{"compound": "ScMoSi", "space_group": "Pnma, No. 62", "system": "(102) surface plane", "method": "r2SCAN meta-GGA", "surface energy γ [J/m2]": 2.22}
{"compound": "ReCoBe", "space_group": "Imma, No. 74", "system": "(103) surface plane", "method": "r2SCAN meta-GGA", "surface energy γ [J/m2]": 3.29}
{"compound": "Tl4SeI2", "space_group": "Pbam", "system": "(021) surface", "method": "r2SCAN+rVV10", "surface energy γ [J/m2]": 0.25}
{"compound": "ZrVMo", "space_group": "Imma, No. 74", "system": "(001) surface plane", "method": "r2SCAN meta-GGA", "surface energy γ [J/m2]": 2.47}
{"compound": "antiperovskite Y₃TlC", "system": "(210) surface plane", "method": "r2SCAN meta-GGA", "surface energy γ [J/m2]": 1.54}
{"compound": "Sc2Au2Sn", "space_group": "P4/mbm", "system": "(221) surface", "method": "r2SCAN meta-GGA", "surface energy γ [J/m2]": 1.23}
{"compound": "Mg₂MnF₆", "space_group": "P3̄1m, No. 162", "system": "(101̄2) surface plane", "method": "r2SCAN+U", "surface energy γ [J/m2]": 0.76}
{"compound": "La₃Au₃Bi₄", "space_group": "I4̄3d, No. 220", "system": "(310) surface plane", "method": "r2SCAN meta-GGA", "surface energy γ [J/m2]": 0.85}